DFT results

* interstitial O near the interface of amorphous Al2O3 on amorphous InGaZnO4, 0.8 Å into the amorphous InGaZnO4 from interface 1, bonded to 1 O at charge +2, bonded to 1 Al + 1 Ga + 1 Zn at charge -2: HSE06 hybrid DFT (remark: one site in one model; a metastable level; the glass itself may hold the carrier; includes a wider rearrangement of the stack; the defect moves or rebonds away from this site; not converged with the cell's size; this method missed its lab check; includes rebonding) vertical charge transition level above the VBM of amorphous InGaZnO₄ (charge -1 → -2) 2.08 eV, energy gained by relaxing the defect in charge state -2 from the geometry of charge state -1 1.37 eV, ΔQ (-1/-2) 5.2 amu^½ Å
* an O vacancy near the interface of amorphous SiO2 on amorphous InGaZnO4, 6.4 Å into the amorphous InGaZnO4 from interface 1, at a site bonded to 1 Ga + 1 In + 1 Zn: HSE06 hybrid DFT (remark: one site in one model; one charge is only metastable; the glass itself may hold the carrier; a nearby site is lower; a lower state of another sort isn't counted; a lower structure may be missing; this method missed its lab check; includes rebonding) vertical charge transition level above the VBM of amorphous InGaZnO₄ (charge +1 → +2) 1.24 eV, energy gained by relaxing the defect in charge state +2 from the geometry of charge state +1 1.86 eV, ΔQ (+2/+1) 15.5 amu^½ Å
* V_O near the a-HfO₂/a-InGaZnO₄ interface, 6.3 Å deep in the a-InGaZnO₄ layer measured from interface 1, bonded to 2 Ga and 1 In: HSE06 hybrid DFT (remark: one site in one model; a metastable level; includes a wider rearrangement of the stack; not converged with the cell's size; this method missed its lab check; includes rebonding) vertical charge transition level above the VBM of amorphous InGaZnO₄ (charge +1 → 0) 2.93 eV, energy gained by relaxing the defect in charge state 0 from the geometry of charge state +1 1.32 eV, vertical charge transition level above the VBM of amorphous InGaZnO₄ (charge 0 → +1) 0.40 eV, energy gained by relaxing the defect in charge state +1 from the geometry of charge state 0 1.20 eV, ΔQ (+1/0) 8.1 amu^½ Å